At the r2SCAN meta-GGA level, Nb6MoZn in I4/mmm shows a Vzz(Mo) of -10.2 ×10²¹ V/m², a quadrupole asymmetry parameter for molybdenum of 0.00, an absolute value of the nuclear quadrupole coupling constant of molybdenum of 5.40 MHz, a highest-frequency Mo NQR line of 1.62 MHz, a Vzz(Zn) of -0.85 ×10²¹ V/m² and a quadrupole asymmetry parameter for zinc of 0.00.